| Compound | Space group | Case | Method | Remark | Result |
|---|---|---|---|---|---|
| NbMnRuGa | F-43m, cubic | -4.5% isotropic strain within the (001) plane | DFT-LDA | - | DOS near EF (about ±0.2 eV) 0.991 states/eV per atom; avg. Fermi velocity vF 2.471 10⁵ m/s; spin polarization around the Fermi energy -25.92 %; largest local spin magnetic moment μ_spin 0.312 μB; strain energy 54.24 meV atom⁻¹; average in-plane normal stress (+ tensile, − compressive) -13.38 GPa |
| Ti3TaCN | Amm2, orthorhombic | - | optB88-vdW | - | DOS near EF (about ±0.2 eV) 0.449 states/eV per atom |
| VRh | Cmmm | -2.25% uniaxial strain along [010] | vdW-DF3-opt2 | - | DOS near EF (about ±0.2 eV) 0.821 states/eV per atom; avg. Fermi velocity vF 2.690 10⁵ m/s |
| NbMoRuIr5 | Pmm2, orthorhombic | - | mBEEF | - | DOS near EF (about ±0.2 eV) 0.460 states/eV per atom |
| NbPt2Se4STe | Cm, monoclinic | - | r2SCAN meta-GGA | - | DOS near EF (about ±0.2 eV) 0.266 states/eV per atom |
| Ti2MoS6 | - | nanosheet | DFT (PBEsol) | - | DOS near EF (about ±0.2 eV) 0.736 states/eV per atom |
| V2NiAl2B2 | Cmmm | -3% biaxial strain in the (001) plane | rMS-RPBEl | - | DOS near EF (about ±0.2 eV) 0.581 states/eV per atom |
| Ta3W | Immm, orthorhombic | sheared by +3.6% between the [100] and [010] axes | HSE12s+SOC | - | DOS near EF (about ±0.2 eV) 0.794 states/eV per atom; avg. Fermi velocity vF 5.152 10⁵ m/s; strain energy 4.869 meV atom⁻¹; tangential stress 2.502 GPa |
| V3Cr3Sb2 | R32, rhombohedral | keeping the V3Mo3Sb2 lattice | DFT (PBEsol) | - | DOS near EF (about ±0.2 eV) 0.833 states/eV per atom; spin polarization around the Fermi energy 4.19 %; largest local spin magnetic moment μ_spin 0.696 μB |
| V5Se4 | I4/m, tetragonal | - | OFR2 | - | DOS near EF (about ±0.2 eV) 0.734 states/eV per atom |
| IrCoNi2Al4 | I4mm, tetragonal | - | HSE06 hybrid DFT | - | DOS near EF (about ±0.2 eV) 0.239 states/eV per atom |
| Sr5CaCd4 | P4/mmm | - | r2SCAN-L | - | DOS near EF (about ±0.2 eV) 0.855 states/eV per atom |
| Fe7Al2 | P-3m1, trigonal | - | WC | - | DOS near EF (about ±0.2 eV) 0.883 states/eV per atom; spin polarization around the Fermi energy -16.94 %; largest local spin magnetic moment μ_spin 2.249 μB; magnetocrystalline anisotropy energy (MAE, easy axis positive) 0.015 meV atom⁻¹; uniaxial magnetocrystalline anisotropy constant Ku (positive for easy axis) 0.206 MJ/m³; orbital magnetic moment μL of the most magnetic species 0.059 μB |
| Co2Pt4AuCu | P4mm, tetragonal | +3% isotropic strain within the (110) plane | r2SCAN meta-GGA | - | DOS near EF (about ±0.2 eV) 0.727 states/eV per atom; spin polarization around the Fermi energy -50.14 %; largest local spin magnetic moment μ_spin 2.264 μB; strain energy 11.30 meV atom⁻¹; average in-plane normal stress (+ tensile, − compressive) 3.838 GPa |
| SnFeH | Pmma, orthorhombic | - | DFT (PBEsol) | - | DOS near EF (about ±0.2 eV) 0.300 states/eV per atom; spin polarization around the Fermi energy 1.82 %; largest local spin magnetic moment μ_spin 1.076 μB; magnetocrystalline anisotropy energy (MAE, easy axis positive) 0.018 meV atom⁻¹; uniaxial magnetocrystalline anisotropy constant Ku (positive for easy axis) 0.253 MJ/m³; orbital magnetic moment μL of the most magnetic species 0.031 μB |
| Hg3Mg2Te5 | R-3m | - | HSE06 hybrid DFT | doubtful: the k-mesh, or the interpolation on it, may be too coarse | DOS near EF (about ±0.2 eV) 0.329 states/eV per atom |
| UCuBi2 | P4/nmm | - | HSE06 hybrid DFT | not the ground state | DOS near EF (about ±0.2 eV) 0.557 states/eV per atom; spin polarization around the Fermi energy 58.18 %; largest local spin magnetic moment μ_spin 2.316 μB |
| Al2GeO | I-42d, tetragonal | - | DFT (PBEsol) | - | DOS near EF (about ±0.2 eV) 0.085 states/eV per atom |
| Ti2CoNiSi2 | R3m, rhombohedral | +3% isotropic strain within the (0001) plane | optB88-vdW | doubtful: the average over energy may be far from the value at the Fermi level itself, and can even change the other way | DOS near EF (about ±0.2 eV) 0.796 states/eV per atom |
| MgLa2N | P63/mmc, hexagonal | keeping the MgSc2N lattice | MVS | doubtful | DOS near EF (about ±0.2 eV) 1.006 states/eV per atom |
| WSbBi | C2/m | - | r2SCAN+rVV10 | - | DOS near EF (about ±0.2 eV) 0.435 states/eV per atom |
| Ti4CN | Cmmm | - | TM | - | DOS near EF (about ±0.2 eV) 0.547 states/eV per atom |
| NbSn2Se2S4 | C2/m, monoclinic | - | rVV10 | - | DOS near EF (about ±0.2 eV) 0.322 states/eV per atom |
| PdNi2In | P4/mmm, tetragonal | +1% isotropic strain within the (001) plane | DFT (PBEsol) | - | DOS near EF (about ±0.2 eV) 1.034 states/eV per atom; avg. Fermi velocity vF 2.451 10⁵ m/s; spin polarization around the Fermi energy -39.70 %; largest local spin magnetic moment μ_spin 0.260 μB; strain energy 1.334 meV atom⁻¹; average in-plane normal stress (+ tensile, − compressive) 1.483 GPa |
| La2PdAs2 | P63/mmc | +2% biaxial strain in the (0001) plane | optB88-vdW | - | DOS near EF (about ±0.2 eV) 0.149 states/eV per atom |
| Cs2VI5Br | I4mm, tetragonal | - | DFT-LDA | - | DOS near EF (about ±0.2 eV) 0.870 states/eV per atom; spin polarization around the Fermi energy 91.44 %; largest local spin magnetic moment μ_spin 1.227 μB |
| Lu2Pt3Pd3 | Pmmm, orthorhombic | - | r2SCAN meta-GGA | - | DOS near EF (about ±0.2 eV) 0.698 states/eV per atom |
| YNb2Al4 | I4/mmm, tetragonal | - | DFT (PBEsol) | - | DOS near EF (about ±0.2 eV) 0.558 states/eV per atom; shear modulus (VRH average) 79.46 GPa; polycrystalline Young's modulus (Hill) 194.9 GPa; C11 210.3 GPa; C12 91.34 GPa; C13 68.11 GPa |
| Mg5Pd3 | Cmmm, orthorhombic | - | DFT-LDA | - | DOS near EF (about ±0.2 eV) 0.365 states/eV per atom |
| Ru4Pd4Ni | I4/mmm, tetragonal | uniaxially strained by +1% along [001] | AM05 | - | DOS near EF (about ±0.2 eV) 1.499 states/eV per atom |
| Au2NiSn | P4/mmm, tetragonal | - | AM05+SOC | - | DOS near EF (about ±0.2 eV) 0.614 states/eV per atom |
| Hg4CdS3Se2 | R3m, rhombohedral | - | DFT (PBEsol) | - | DOS near EF (about ±0.2 eV) 0.360 states/eV per atom |